Calculated properties

According to r²SCAN, DyMn2 [Cmcm] has a DOS at the Fermi level of 0.80 per eV per atom.
At the r²SCAN level, V6Mo [R-3] shows a mean net atomic charge of V from Bader analysis of 0.14 e and a mean net atomic charge of Mo from Bader analysis of -0.85 e.
According to r2SCAN shifted to the HSE06 gap, Ag2MnCr2Se6 [C2/m] has a theoretical absorption onset relative to the band gap of 0.30 eV, a threshold energy for direct absorption of 10 per micrometer of 0.98 eV, a direct absorption coefficient at 589 nm of 35 per μm and a limiting efficiency of a 0.5-micrometre-thick solar cell based on the direct absorption spectrum of 3.7 %.
According to r²SCAN, tin-119 Mössbauer spectra of Y4Zn3Sn [R-3m] has a Sn isomer shift relative to CaSnO3 or SnO2 of 1.87 mm/s, a nuclear quadrupole splitting of Sn of -0.11 mm/s, an EFG V_zz (Sn) of 1.36 ×10²¹ V/m² and a (V_xx − V_yy)/V_zz at the Sn site of 0.00.
According to HSE, LaCu2PuO2Te2 [P4mm] has a theoretical direct gap E_g^dir of 1.89 eV.
According to r²SCAN, Ti4NbRh3 [P4/mmm] has an interband ε_2 at 0.5 eV of 85, an interband ε_2 at 0.75 eV of 60, an interband ε_2 at 1 eV of 48, an interband ε_2 at 1.25 eV of 37, an interband ε_2 at 1.5 eV of 25 and an interband ε_2 at 2 eV of 18.
At the r²SCAN level, RbAg3Cd(CN)6 [P312] shows a hole effective mass in the ab plane of 1.7 mₑ and a c-axis hole mass m_h,c of 3.1 mₑ.
According to r²SCAN, Pb2MnNpS5 [Cmc21] has a cell volume per atom of 24.8 Å³ per atom.